1. WZrC (P3m1), (11-20)-oriented surface, film thickness 4.7 Å: r2SCAN calculated band-gap energy 0.00 eV
2. MoTiN (I-4m2): PET-MAD-S 1.6 (machine-learned potential) (remark: without LO-TO splitting) highest optical phonon frequency at Γ 708 1/cm
3. NbTiBa2O6 (P4/mmm): SevenNet-0 (machine-learned potential) elastic stiffness coefficient c44 82.88 GPa, highest Γ-point phonon frequency of the simulation cell 513.4 1/cm
4. zinc-blende BP (F-43m), (110) surface, 9.6 Å film: HSE06 CBM depth below vacuum 4.85 eV
5. alpha-SnO, two-dimensional crystal, number of layers: 4: PBE+D3 CBM depth below vacuum 3.94 eV; vs observed: SnO (P4/nmm): electron affinity 3.8 eV (printed film about 4 nm thick, UPS)
6. Sn2S3Se (R-3m): B3LYP calculated band-gap energy 1.81 eV
7. AgCrTiS4 (Imma): MACE-MPA-0 (machine-learned potential) Debye temperature ΘD from the average sound velocity 314.1 K
8. HfSSe (P2/m), two-dimensional crystal, layer number N = 1: r²SCAN+D3(BJ) E_vac − E_VBM 6.12 eV
9. GaBN2 (P3m1), neutral B vacancy, 36 atoms per supercell: LDA (remark: doubtful: the moment doesn't fit the electron count, so bands are partly filled on this k-mesh) total spin magnetic moment of the cell 1.889 μB, maximum atom-resolved spin moment 0.469 μB
10. C40 TaSi2 (P6_422), (0001)-oriented surface, film thickness 8.7 Å: PBEsol avg. NN distance rNN 2.577 Å, geometric slab thickness excluding atomic radii 6.716 Å, shortest interatomic distance 2.529 Å
11. In5P3Sb2 (I-4m2): r²SCANh calculated minimum direct band gap 0.696 eV
12. ZnCdSSe (R3m), neutral Cd vacancy, pure-element reservoirs, 28-atom supercell: AM05 (remark: doubtful: it includes the strain energy of another functional's geometry) formation energy E_f 3.57 eV